When TaNbAu8Ag2 [P4/mmm] (+0.75% uniaxial strain along [001]) is calculated with r2SCAN, the near-Fermi-level density of states (DOS, window half-width ≈ 0.4 eV) is 0.444 states/eV per atom. We ran optPBE-vdW on C4GeSi7 [P3m1] and found that its near-Fermi-level density of states (DOS, window half-width ≈ 0.4 eV) is 0.180 states/eV per atom. We ran v2-sregTM on ordered Hf0.5Ti0.5Ga2Al3 [I-42m, #121] and found that its near-Fermi-level density of states (DOS, window half-width ≈ 0.4 eV) is 0.413 states/eV per atom. When Na3NiO2 [P42/mnm] (spins ferromagnetic) is calculated with PBEsol (remark: doubtful: the average over energy may be far from the value at the Fermi level itself, and can even change the other way), the near-Fermi-level density of states (DOS, window half-width ≈ 0.4 eV) is 0.469 states/eV per atom. We ran r2SCAN on Ti6Co5Fe [Immm] and found that its near-Fermi-level density of states (DOS, window half-width ≈ 0.4 eV) is 0.563 states/eV per atom, its DOS spin polarization near EF is 60.36 % and its highest spin moment of any atom is 1.464 μB. We ran HISS on Nb2Mn3Au [P63/mmc, #194] (remark: doubtful: it relaxed to a cell whose proportions differ from the given one's by over 8%) and found that its near-Fermi-level density of states (DOS, window half-width ≈ 0.4 eV) is 0.581 states/eV per atom. When Ti6O [P-31c, #163] (+1.2% biaxial strain in the (10-10) plane) is calculated with PBEsol, the near-Fermi-level density of states (DOS, window half-width ≈ 0.4 eV) is 0.859 states/eV per atom, the strain energy Es is 1.997 meV atom⁻¹ and the average of the two in-plane principal stresses (tension taken as positive) is 2.209 GPa. We ran GAM on Ru3Ir2PdNi6 [Pmm2, #25] and found that its near-Fermi-level density of states (DOS, window half-width ≈ 0.4 eV) is 1.667 states/eV per atom. When Pd3TiTeSe7 [Cm, #8] (on the lattice of Pt3TiTeSe7) is calculated with r2SCAN+D3(BJ), the near-Fermi-level density of states (DOS, window half-width ≈ 0.4 eV) is 0.327 states/eV per atom. We ran r2SCAN+SOC on In3HfRh8 [P3m1, #156] and found that its near-Fermi-level density of states (DOS, window half-width ≈ 0.4 eV) is 0.838 states/eV per atom. When Ba2Mg6Si2Ge [Ima2] is calculated with HSEsol, the near-Fermi-level density of states (DOS, window half-width ≈ 0.4 eV) is 0.312 states/eV per atom. We ran r2SCAN+rVV10 on ordered MoPtSe2.5Te1.5 [Pm, #6] and found that its near-Fermi-level density of states (DOS, window half-width ≈ 0.4 eV) is 0.588 states/eV per atom. When La6In3PSe2 [C2/m, #12] is calculated with PBEsol, the near-Fermi-level density of states (DOS, window half-width ≈ 0.4 eV) is 0.741 states/eV per atom, the GH is 24.77 GPa, the Young's modulus E in the Hill approximation is 64.91 GPa, the νH is 0.310, the isotropic aggregate VP is 3.789 km s⁻¹ and the transverse acoustic velocity vT in polycrystalline form is 1.987 km s⁻¹. We ran WC on Nb2NiAl3 [P63/mmc, #194] and found that its near-Fermi-level density of states (DOS, window half-width ≈ 0.4 eV) is 0.503 states/eV per atom. When Ba2Ir3Pt [C2/c, #15] is calculated with BLYP, the near-Fermi-level density of states (DOS, window half-width ≈ 0.4 eV) is 0.907 states/eV per atom. We ran PBEsol on Mn3Co4Ge [Cmcm] (remark: doubtful: it relaxed to a cell whose proportions differ from the given one's by over 8%) and found that its near-Fermi-level density of states (DOS, window half-width ≈ 0.4 eV) is 0.564 states/eV per atom, its DOS spin polarization near EF is 75.52 %, its highest spin moment of any atom is 2.914 μB and its relative energy E_rel (reference: I4/mmm ordering) is 2.439 meV atom⁻¹. We ran PBEsol on Nb4Mo8IrRh3 [Cm, #8] (+1.5% biaxial strain in the (001) plane) and found that its near-Fermi-level density of states (DOS, window half-width ≈ 0.4 eV) is 1.111 states/eV per atom, its strain energy Es is 11.30 meV atom⁻¹ and its average of the two in-plane principal stresses (tension taken as positive) is 7.536 GPa. We ran MS-PBEl on Mn2Pt3Pd3 [P1, #1] and found that its near-Fermi-level density of states (DOS, window half-width ≈ 0.4 eV) is 0.821 states/eV per atom and its highest spin moment of any atom is 3.800 μB. When Fe6C3N2 [R-3m, #166] (at 6 GPa) is calculated with PBEsol, the near-Fermi-level density of states (DOS, window half-width ≈ 0.4 eV) is 0.758 states/eV per atom. We ran HSE06 on Pd2B [I4/mcm, #140] and found that its near-Fermi-level density of states (DOS, window half-width ≈ 0.4 eV) is 0.296 states/eV per atom. When Mn2IrRh2PtAl2 [P-4m2, #115] (P-4m2 order with 100% unlike pairs) is calculated with HSEsol, the near-Fermi-level density of states (DOS, window half-width ≈ 0.4 eV) is 0.144 states/eV per atom, the DOS spin polarization near EF is 23.84 % and the highest spin moment of any atom is 4.166 μB. When MnCoPd2Ni8 [P-1, #2] is calculated with PBEsol, the near-Fermi-level density of states (DOS, window half-width ≈ 0.4 eV) is 1.342 states/eV per atom, the DOS spin polarization near EF is -48.57 % and the highest spin moment of any atom is 3.272 μB. We ran PBEsol on Ba2MnZn2As2O2 [I4/mmm] (spins ferromagnetic) and found that its near-Fermi-level density of states (DOS, window half-width ≈ 0.4 eV) is 0.289 states/eV per atom, its DOS spin polarization near EF is -67.41 % and its highest spin moment of any atom is 4.108 μB. We ran PBEsol on Ca6CrSO7 [F-43m, #216] (remark: doubtful: the average over energy may be far from the value at the Fermi level itself, and can even change the other way) and found that its near-Fermi-level density of states (DOS, window half-width ≈ 0.4 eV) is 0.272 states/eV per atom.